Calculated properties

a-InGaO (In:Ga = 3:1), O atom (neighbours In at 2.12 Å (which has 6 O), In at 2.17 Å (5 O), In at 2.26 Å (6 O), In at 2.27 Å (5 O); 2.76 Å from the defect) at an O vacancy (charge +2; the missing O was bonded to 2 In and 1 Ga; nearest metals In at 2.4 Å, In at 2.5 Å, Ga at 3.0 Å, In at 3.2 Å and Ga at 3.4 Å)
functional: r²SCAN
remark: such values missed their lab check; a learned potential made the glass
¹⁷O quadrupolar coupling constant C_Q: 2.48 MHz
asymmetry parameter η of the electric field gradient tensor: 0.65

low-density non-crystalline InGaZnO4 (mass density 5.24 g/cm³), O atom (bonded to 1 In, 2 Ga and 1 Zn; 2.86 Å from the defect) at interstitial H (charge -1; as H on metal; nearest metals In at 1.8 Å, Zn at 2.7 Å, Zn at 2.7 Å, Ga at 2.9 Å and Ga at 3.3 Å)
functional: HSE06 on r2SCAN geometries
remark: such values missed their lab check; a learned potential made the glass; usually not the lowest form at this charge
¹⁷O quadrupolar coupling constant C_Q: 3.99 MHz

amorphous multicomponent oxide with In, Ga and Zn cations in a mole ratio of 1:1:2, O atom (bonded to 1 Ga and 2 Zn; 3.43 Å from the defect) at interstitial H (charge -1; as a hydroxyl; nearest metals Zn at 2.3 Å, Zn at 2.5 Å, Zn at 2.6 Å, In at 2.9 Å and Zn at 2.9 Å)
functional: HSE06 on r2SCAN geometries
remark: such values missed their lab check; a learned potential made the glass; it may ionize in a larger cell; metals trap two of the electrons, and in HSE06 such forms are almost never as stable as charge +1; includes a lasting rearrangement of the glass
¹⁷O quadrupolar coupling constant C_Q: 4.87 MHz

amorphous multicomponent oxide with In, Ga and Zn cations in a mole ratio of 3:1:2, O atom (bonded to 2 In and 2 Zn; to 2 In and 1 Zn without the defect; 3.66 Å from the defect) at interstitial H (charge +1; as a hydroxyl; nearest metals Zn at 2.4 Å, In at 2.7 Å, In at 2.7 Å, In at 2.7 Å and Ga at 3.4 Å)
functional: LAK on r2SCAN geometries
remark: such values missed their lab check; a learned potential made the glass
¹⁷O quadrupolar coupling constant C_Q: -2.24 MHz

amorphous multicomponent oxide with In, Ga and Zn cations in a mole ratio of 10:1:1, O atom (bonded to 3 In and 1 Ga at 1.98 to 2.58 Å), defect-free, quenched sample 3
functional: HSE06 on r2SCAN geometries
remark: such values missed their lab check; a learned potential made the glass; the sign means little, as η is near 1
¹⁷O quadrupolar coupling constant C_Q: 3.39 MHz

a-InZnO (In:Zn = 5:1), O atom (bonded to 3 In and 1 Zn; 2.81 Å from the defect) (the lower in coupling of 2 such) at an O vacancy holding one H (charge +1; as H on metal; the missing O was bonded to 4 In; nearest metals In at 2.2 Å, In at 2.3 Å, In at 2.5 Å, In at 2.7 Å and Zn at 2.9 Å)
functional: LAK on r2SCAN geometries
remark: such values missed their lab check; a learned potential made the glass; the sign means little, as η is near 1
¹⁷O quadrupolar coupling constant C_Q: -2.20 MHz

amorphous multicomponent oxide with In, Ga and Zn cations in a mole ratio of 2:1:2, O atom (bonded to 4 In; 2.96 Å from the defect) at interstitial H (charge -1; as a hydroxyl; nearest metals Ga at 2.3 Å, In at 2.4 Å, Zn at 2.7 Å, In at 2.7 Å and Zn at 2.8 Å)
functional: LAK on r2SCAN geometries
remark: such values missed their lab check; a learned potential made the glass; it may ionize in a larger cell; metals trap two of the electrons, and in HSE06 such forms are almost never as stable as charge +1
¹⁷O quadrupolar coupling constant C_Q: -0.67 MHz

a-InZnO (In:Zn = 1:1), O atom (bonded to 1 In and 3 Zn; 3.56 Å from the defect) at interstitial H (charge -1; as H on metal; nearest metals Zn at 1.6 Å, In at 1.9 Å, Zn at 2.4 Å, Zn at 2.7 Å and In at 2.8 Å)
functional: LAK on r2SCAN geometries
remark: such values missed their lab check; a learned potential made the glass; usually not the lowest form at this charge
¹⁷O quadrupolar coupling constant C_Q: 3.08 MHz